Calculated properties

- Ga1 Sb1 [F-43m, no. 216], Sb primary knock-on atom (PKA), PKA coordinated by 4 Ga, 144-atom supercell, 0 K, recoil direction [0.32 -0.48 1], 26° from the direction to a bonded neighbor, impact parameter 1.2 Å with the Ga atom 2.4 Å ahead, single trajectory, PKA energy 11.9 eV: PBEsol on r2SCAN geometries (remark: not checked against measurements) energy stored in the relaxed damage 3.18 eV
- Ga1 In1 O4 Zn1, O primary knock-on atom (PKA), layered, Ga/Zn-ordered structure, axes b < a < c, bonded to 1 Ga and 3 In, 182-atom cell at 0 K, kicked along [-1 0.76 0.51], 20° from pointing at a bonded neighbour, on a line that passes 0.8 Å from the In atom 2.1 Å ahead, one trajectory after a recoil of 29.7 eV: RPBE on r2SCAN geometries (remark: not checked against measurements; may depend on the k-points and the cell's size) energy stored in the relaxed damage 5.68 eV
- Sb2 Te3, Te primary knock-on atom (PKA), tetradymite, 140-atom cell, T = 0 K, lattice relaxed with r2SCAN+rVV10, knock-on atom with 3 Sb neighbours, launched along [0.93 -1 0.07 -0.01], 36° from pointing straight at a bonded neighbour, 1.8 Å miss distance from the Sb atom 2.4 Å ahead, one MD trajectory, recoil energy 8.29 eV: HSE06 on r2SCAN geometries (remark: not checked against measurements) energy stored in the relaxed damage 3.00 eV
- Ga1 N1 [P6_3mc, no. 186], Ga primary knock-on atom (PKA), wurtzite, PKA coordinated by 4 N, 192-atom box at 0 K, initial velocity along [-0.52 1 -0.48 0.13], 41° from the closest bond, line of flight 0.5 Å from the Ga atom 3.2 Å in front, single 46.9 eV event: r2SCAN (remark: not checked against measurements) energy stored in the relaxed damage 15.82 eV